First-principles data

Ta2VB6 (space group R-3m) / r²SCAN / electronic DOS in a window of about ±0.4 eV centered on the Fermi energy 0.384 states/eV per atom
Pd, substitutional Pt dopant (Pt(Pd)), 1 in 27 / r²SCAN (remark: doubtful) / electronic DOS in a window of about ±0.4 eV centered on the Fermi energy 1.505 states/eV per atom
tetragonal WGe2 (space group No. 139) / PBEsol / electronic DOS in a window of about ±0.4 eV centered on the Fermi energy 0.259 states/eV per atom
tetragonal TiNbCo2 (space group No. 123) / WC / electronic DOS in a window of about ±0.4 eV centered on the Fermi energy 1.124 states/eV per atom / spin polarisation of the electronic states near the Fermi level 19.73 % / maximum local spin moment 1.106 Bohr magnetons
rhombohedral PtTe (space group No. 166), substitutional Br on the Te site (Br(Te)), under +1% of biaxial strain in the (0001) plane, 1 in 14 / PBEsol / electronic DOS in a window of about ±0.4 eV centered on the Fermi energy 0.448 states/eV per atom
Nb4AlC3 MAX phase / SCAN / electronic DOS in a window of about ±0.4 eV centered on the Fermi energy 0.294 states/eV per atom
rhombohedral InSbTe3 (space group No. 160), substitutional Br on the Te site (Br(Te)) (next to 3 Sb), 8.33% Br / LDA / electronic DOS in a window of about ±0.4 eV centered on the Fermi energy 0.291 states/eV per atom
Ca2SnGe (space group Amm2) / PBEsol / electronic DOS in a window of about ±0.4 eV centered on the Fermi energy 0.462 states/eV per atom / arithmetic mean of the Voigt and Reuss shear moduli 29.86 GPa / Young's modulus (Voigt–Reuss–Hill average) 73.58 GPa / VRH Poisson's ratio 0.232
L10 PdPt / WC (remark: doubtful) / electronic DOS in a window of about ±0.4 eV centered on the Fermi energy 1.523 states/eV per atom
orthorhombic GdCoNi4 (space group No. 65) / PBEsol / electronic DOS in a window of about ±0.4 eV centered on the Fermi energy 1.172 states/eV per atom / spin polarisation of the electronic states near the Fermi level -43.72 % / maximum local spin moment 6.718 Bohr magnetons / energy of mixing ΔE_mix (reference states: GdCo5 and GdNi5, both in space group P6/mmm) 11.83 meV atom⁻¹
ThCr2Si2-type BaRu2As2, substitutional Si on the As site (Si(As)), 3.85% Si / PBEsol / electronic DOS in a window of about ±0.4 eV centered on the Fermi energy 0.396 states/eV per atom
Al12Ag3Au (space group Im-3m) / PBE / electronic DOS in a window of about ±0.4 eV centered on the Fermi energy 0.402 states/eV per atom
triclinic TaNbW2S8 (space group No. 1), substitutional Mo on the W site (Mo(W)) (site 2 of 2), 1 in 4 / LDA (remark: doubtful) / electronic DOS in a window of about ±0.4 eV centered on the Fermi energy 0.425 states/eV per atom
Ta5Ge3 (space group Fmmm), neutral Ge vacancy (9-fold site), 32-atom cell / r²SCAN (remark: doubtful: the average over energy may be far from the value at the Fermi level itself, and can even change the other way) / electronic DOS in a window of about ±0.4 eV centered on the Fermi energy 0.321 states/eV per atom
rhombohedral Ca2P (space group No. 166), substitutional O on the P site (O(P)), under -1% of biaxial strain in the (0001) plane, 8.33% O / PBE+D3(BJ) / electronic DOS in a window of about ±0.4 eV centered on the Fermi energy 0.517 states/eV per atom
tetragonal RuO2 (space group No. 136), substitutional Bi on the Ru site (Bi(Ru)), 25% Bi / rev-vdW-DF2 / electronic DOS in a window of about ±0.4 eV centered on the Fermi energy 0.655 states/eV per atom
hexagonal HfZr3Nb2N6 (space group No. 187), neutral N vacancy (V(N)) (site 1 of 3), 48-atom cell / r²SCAN / electronic DOS in a window of about ±0.4 eV centered on the Fermi energy 0.338 states/eV per atom
PdAu (space group R-3m), neutral Pd-on-Au antisite, 32-atom cell / PBE (remark: doubtful) / electronic DOS in a window of about ±0.4 eV centered on the Fermi energy 0.733 states/eV per atom
tetragonal NbW2Mo2 (space group No. 107) / PBE / electronic DOS in a window of about ±0.4 eV centered on the Fermi energy 0.452 states/eV per atom
AlB2-type YB2 (space group P6/mmm) / PBEsol / electronic DOS in a window of about ±0.4 eV centered on the Fermi energy 0.340 states/eV per atom / arithmetic mean of the Voigt and Reuss shear moduli 159.7 GPa / Young's modulus (Voigt–Reuss–Hill average) 366.3 GPa / second-order elastic constant C11 379.1 GPa / second-order elastic constant C12 50.14 GPa / second-order elastic constant C13 86.75 GPa
hexagonal Cu4Zn (space group No. 187), substitutional Fe on the Cu site (Fe(Cu)) (site 4 of 5), 12.5% Fe / PBEsol (remark: doubtful) / electronic DOS in a window of about ±0.4 eV centered on the Fermi energy 0.425 states/eV per atom / total spin moment m_s of the cell 2.599 Bohr magnetons / maximum local spin moment 2.539 Bohr magnetons
tetragonal CsAgF3 (space group No. 140), substitutional Rb on the Cs site (Rb(Cs)), 1 in 6 / BLYP / electronic DOS in a window of about ±0.4 eV centered on the Fermi energy 0.255 states/eV per atom
tetragonal Ba2FeTaO6 (space group No. 123) / r²SCAN (remark: doubtful: the average over energy may be far from the value at the Fermi level itself, and can even change the other way) / electronic DOS in a window of about ±0.4 eV centered on the Fermi energy 0.105 states/eV per atom / spin polarisation of the electronic states near the Fermi level -51.75 %
monoclinic PtPd2NiSi4 (space group No. 6), substitutional Au on the Pd site (Au(Pd)) (next to 2 Pd, 2 Pt and 6 Si), 25% Au / PBEsol / electronic DOS in a window of about ±0.4 eV centered on the Fermi energy 0.299 states/eV per atom
hexagonal Ti5Nb (space group No. 191) / r2SCAN+SOC / electronic DOS in a window of about ±0.4 eV centered on the Fermi energy 1.151 states/eV per atom
rock-salt HfN / rev-vdW-DF2 / electronic DOS in a window of about ±0.4 eV centered on the Fermi energy 0.304 states/eV per atom
orthorhombic PdNiGe (space group No. 31) / r²SCAN / electronic DOS in a window of about ±0.4 eV centered on the Fermi energy 0.358 states/eV per atom
trigonal In3Al3N4P2 (space group No. 156), substitutional Ge on the Al site (Ge(Al)) (next to 3 N), 16.7% Ge / LDA / electronic DOS in a window of about ±0.4 eV centered on the Fermi energy 0.123 states/eV per atom
orthorhombic AgCu5Sn2 (space group No. 25), neutral Sn vacancy (V(Sn)) (site 2 of 2), 32-atom cell / r²SCAN / electronic DOS in a window of about ±0.4 eV centered on the Fermi energy 0.283 states/eV per atom
beta-TiCl3 (space group P63/mcm) / rSCAN / electronic DOS in a window of about ±0.4 eV centered on the Fermi energy 0.392 states/eV per atom
trigonal TaSi2C3 (space group No. 156), neutral Si vacancy (V(Si)) (site 2 of 4), 48-atom cell / rev-vdW-DF2 / electronic DOS in a window of about ±0.4 eV centered on the Fermi energy 0.228 states/eV per atom
fluorite-type CoSi2 (space group No. 225), substitutional Ge on the Si site (Ge(Si)), 1 in 16 / r2SCAN+SOC / electronic DOS in a window of about ±0.4 eV centered on the Fermi energy 0.331 states/eV per atom